formula  symmetry  observed  method  rigidity modulus [GPa]  tensile modulus [GPa]  ν  ρ [g/cm3]  bulk modulus under hydrostatic loading [GPa]  universal anisotropy factor A_U
Cu₂MnTi₃S₈  R3̄m  -  r2SCAN  37.7  99.2  0.32  3.86  89.8  0.39
ZrPtAl₅  P4/mmm  -  r2SCAN  68.2  173  0.27  5.82  123  0.18
SrCaAg₂  Pmma  -  r2SCAN  14.6  38.3  0.31  4.87  33.1  0.49
purple plague (AuAl₂)  -  density 7.71 g/cm³ (fcc, X-ray density from lattice constant)  r2SCAN  42.6  114  0.34  7.68  119  0.33
CaNiAl6  P4/mmm  -  r2SCAN  48.6  122  0.25  2.96  81.8  0.23
ScAu₄  I4/m  -  r2SCAN  43.6  119  0.36  15.6  144  0.81
HgVTeO₆  C2/c  -  r2SCAN  36.6  92.4  0.26  6.60  48.4  2.3
Nb3AsP6O24  R3  -  r2SCAN  33.3  82.5  0.24  3.17  52.0  0.73
NiRuCuSi  F4̄3m  -  r2SCAN  81.0  218  0.35  8.96  240  0.63
2H-tantalum disulfide  P6₃/mmc  density 6.86 g/cm³ (hexagonal)  r2SCAN+rVV10  34.9  86.0  0.23  6.96  36.4  5.6
BOYS  R3̄  -  r2SCAN  40.4  98.8  0.22  4.23  59.5  0.52
TiNbC₂  R3̄m  -  r2SCAN  210  507  0.21  6.39  287  0.05
CaFe2Si4O12  C2  -  r2SCAN+U  68.2  172  0.26  3.51  118  0.23
CrB₆H₁₆  P1̄  -  r2SCAN+rVV10  5.2  13.6  0.30  1.19  11.2  4.5
Mg₄AuIn₂  I4/mmm  -  r2SCAN  23.9  62.3  0.31  5.60  53.4  0.16
C₆H₉N₅O₄  P1̄  -  r2SCAN+rVV10  8.6  22.5  0.31  1.68  15.8  6.8
AgRh2F12  P-1  -  r2SCAN+rVV10  10.8  28.2  0.31  4.58  23.7  1.1
La₂PdAl  P4/mmm  -  r2SCAN  20.0  54.1  0.35  6.51  60.6  0.87
Ni₅GaB  P4/mmm  -  r2SCAN  81.2  217  0.33  8.59  218  1.1
SrCoN3  C2/m  -  r2SCAN  15.5  42.4  0.37  3.77  48.4  3.5
L12 Cu3Ag  Pm-3m  -  r2SCAN  43.8  119  0.36  9.58  142  1.7
Y₅CoTe₄  I4/m  -  r2SCAN+rVV10  35.0  86.7  0.24  5.94  55.0  0.43
YbCl2  Pbca  density 5.299 g/cm³ (SrI2 type, 298 K, X-ray diffraction)  r2SCAN  18.7  48.0  0.29  5.44  36.7  0.23
Mn₄(PO₄)₃  Cc  -  r2SCAN+U  34.2  92.5  0.35  3.72  101  0.49
ScMoF₆  Fm3̄m  -  r2SCAN+U  39.2  104  0.33  3.14  101  8.8
Nb6AlSn  Amm2  -  r2SCAN  68.3  180  0.32  8.05  166  0.48
HfZrRhZn  P4mm  -  r2SCAN  40.8  112  0.37  10.2  143  0.32
C₆H₁₅ClN₂S  P1̄  -  r2SCAN+rVV10  4.4  11.8  0.36  1.33  13.1  8.1
SrGeSe2  C2/c  -  r2SCAN+rVV10  18.0  46.2  0.28  4.68  35.2  3.1
C₁₆H₁₄O₁₀  P1̄  -  r2SCAN+rVV10  8.1  21.4  0.33  1.72  16.0  11
Sr₄YSe₅  I4/m  -  r2SCAN+rVV10  34.6  85.3  0.23  4.85  53.5  0.98
Ce₈Re₁₃B₁₂  R3̄m  -  r2SCAN  86.4  230  0.33  12.9  223  0.26